| formula | symmetry | method | result |
|---|---|---|---|
| La6CoIr2Pt intermetallic | R3 | r2SCAN | number of 5d electrons per iridium atom in filled states 8.0; Ir 5d-band center vs. E_F (occupied states) -2.72 eV; number of 5d electrons per platinum atom in filled states 8.9; Pt 5d-band center vs. E_F (occupied states) -3.72 eV |
| zinc chloride | Pna21 | r2SCAN+rVV10 | number of 3d electrons per zinc atom in filled states 10; normalized first moment of the occupied Zn 3d projected density of states about the VBM -4.97 eV; number of 3p electrons per chlorine atom in filled states 5.6; normalized first moment of the occupied Cl 3p projected density of states about the VBM -1.61 eV |
| calcium mercury bromide CaHgBr2 | R-3m | r2SCAN+rVV10 | number of 5d electrons per mercury atom in filled states 10; normalized first moment of the occupied Hg 5d projected density of states about the VBM -4.14 eV; number of 4p electrons per bromine atom in filled states 5.7; normalized first moment of the occupied Br 4p projected density of states about the VBM -2.82 eV |
| lanthanum iridium palladium phosphide La2IrPdP2 | P-6m2 | r2SCAN | number of 4d electrons per palladium atom in filled states 9.2; Pd 4d-band center vs. E_F (occupied states) -3.49 eV; number of 3p electrons per phosphorus atom in filled states 3.8; P 3p-band center vs. E_F (occupied states) -3.44 eV |
| scandium iron germanide ScFe2Ge2 | I4/mmm | r2SCAN | number of 3d electrons per scandium atom in filled states 1.9; Sc 3d-band center vs. E_F (occupied states) -2.14 eV; number of 3d electrons per iron atom in filled states 6.8; Fe 3d-band center vs. E_F (occupied states) -2.84 eV; number of 4s electrons per germanium atom in filled states 1.4; Ge 4s-band center vs. E_F (occupied states) -9.66 eV |
| potassium titanium vanadium bromide KTiVBr6 | C2/c | r2SCAN+U+rVV10 | number of 4p electrons per bromine atom in filled states 5.5; normalized first moment of the occupied Br 4p projected density of states about the VBM -2.99 eV |
| CaGa4 | C2/m | r2SCAN | number of 4s electrons per gallium atom in filled states 1.1; Ga 4s-band center vs. E_F (occupied states) -6.97 eV; number of 4p electrons per gallium atom in filled states 2.3; Ga 4p-band center vs. E_F (occupied states) -3.84 eV |
| tetragonal Fe8O23Sr8 | - | r2SCAN+U | number of 3d electrons per iron atom in filled states 5.6; Fe 3d-band center vs. E_F (occupied states) -5.97 eV; number of 2p electrons per oxygen atom in filled states 5.1; O 2p-band center vs. E_F (occupied states) -2.65 eV |